{"formula": "HfRuSi (1 0 0) surface", "sg": "No. 62", "case": "15.9 Å thick", "xc": "BLYP", "average DOS within approximately ±0.2 eV of the Fermi level [states/eV per atom]": 0.622}
{"formula": "9R Cu (10-11) surface", "case": "10.8 Å thick", "xc": "rev-vdW-DF2", "average DOS within approximately ±0.2 eV of the Fermi level [states/eV per atom]": 0.308}
{"formula": "BaMn2Ge2", "sg": "I4/mmm", "case": "(101) surface, 11.5 Å film", "xc": "hybrid DFT (HSE06)", "average DOS within approximately ±0.2 eV of the Fermi level [states/eV per atom]": 0.302, "DOS spin polarization near E_F [%]": 50.58, "maximum atom-resolved spin moment [μB]": 3.966}
{"formula": "CeFe2P2 (1 0 0) surface", "sg": "No. 139", "case": "5.7 Å thick", "xc": "DFT (PBEsol)", "average DOS within approximately ±0.2 eV of the Fermi level [states/eV per atom]": 1.565}
{"formula": "BaAu2InBi", "sg": "No. 119", "xc": "DFT (r2SCAN)", "average DOS within approximately ±0.2 eV of the Fermi level [states/eV per atom]": 0.479}
{"formula": "Ni4Au2Sn7", "case": "slab model of the (001) surface, around 8 Å in thickness, indices relative to the ordered structure's axes, outermost Sn exchanged for Pb", "xc": "DFT (LDA)", "average DOS within approximately ±0.2 eV of the Fermi level [states/eV per atom]": 0.635}
{"formula": "Ti3TaNb (1 1 0) surface", "sg": "No. 12", "case": "6.4 Å thick", "xc": "HISS", "average DOS within approximately ±0.2 eV of the Fermi level [states/eV per atom]": 0.949}
{"formula": "CoNi2Ga3 (1 1 0) surface", "sg": "No. 123", "case": "8.0 Å thick", "xc": "DFT (PBEsol)", "average DOS within approximately ±0.2 eV of the Fermi level [states/eV per atom]": 0.581}
{"formula": "Sc3ZnAl3Ge2 (10-10) surface", "sg": "No. 189", "case": "17.6 Å thick", "xc": "HISS", "average DOS within approximately ±0.2 eV of the Fermi level [states/eV per atom]": 0.284}
{"formula": "TaNbC (11-20) surface", "sg": "No. 156", "case": "4.7 Å thick", "xc": "DFT (r2SCAN)", "average DOS within approximately ±0.2 eV of the Fermi level [states/eV per atom]": 0.789}
{"formula": "Ta2MoN3 (11-20) surface", "sg": "No. 187", "case": "8.7 Å thick", "xc": "DFT (r2SCAN)", "average DOS within approximately ±0.2 eV of the Fermi level [states/eV per atom]": 0.388}
{"formula": "Ru2PtGa3", "sg": "No. 65", "xc": "DFT (r2SCAN)", "average DOS within approximately ±0.2 eV of the Fermi level [states/eV per atom]": 0.211}